Calculated properties

monoclinic Na₂In₂SeS₃ [Cm]; PBEsol; density 4.356 g/cm³; mean distance to the nearest neighbour 2.703 Å; lattice constant a 13.61 Å; lattice constant b 3.845 Å; lattice constant c 6.657 Å; β of the conventional cell 99.38 °
TiTaCN [P3m1]; PBEsol; bulk modulus 305 GPa
InAlN2 [P3m1], +1.6% biaxial strain in the (0001) plane, other dimensions held; r2SCAN; energy relative to the unstrained cell 7.583 meV/atom; mean in-plane stress, positive in tension 5.795 GPa
orthorhombic HfScB₄ [Pmmm]; PBEsol; bulk modulus 233 GPa